ωB97M-V//r2SCAN+rVV10 predicts that the reaction O-H* + HfCl4 → O-HfCl3* + HCl at a full inhibitor layer of (dimethylamino)trimethylsilane (bound by SiMe3(NMe2) + H* → SiC3H9* + C2H7N; 3.4 per nm²) on amorphous InGaZnO4 with 6.9 OH/nm² (1.16 nm² cell) (remark: not checked against measurements; a product has no bond to the surface, and might desorb; a surface atom is drawn up, over an unknown barrier; one patch of a glass that a learned potential made; the slab has a lower form) has a reaction energy (from the separated reactants to the separated products) of 1.10 eV. B2GP-PLYP-D3(BJ)//ωB97X-D3(BJ) predicts that the gas-phase dissociative ionization e⁻ + Si(NEtMe)(OMe)3 → Si(NEtMe)(OMe)2⁺ + OCH3 + 2 e⁻ (remark: not checked against measurements) has a thermochemical threshold energy at 0 K of 10.72 eV.